Calculated properties

With DFT (LDA), we obtain for MnFe<sub>2</sub>CoNi<sub>8</sub> in Pmmm, orthorhombic a net magnetization of 1.18 Bohr magnetons per atom.

Calculations on Fe<sub>7</sub>Pt in Cmmm, orthorhombic with PW91 yield a net magnetization of 2.13 Bohr magnetons per atom.